Mg2PdAuAl (C2/c) by PBEsol (remark: doubtful) → energy of mixing from Mg2Pd2Al and Mg2Au2Al in the Immm structure -18.28 meV/atom